[TASK] Cd2SiS4 (space group I-4, no. 82): theoretical excess of the least direct gap over the band gap in TASK = 0.29 eV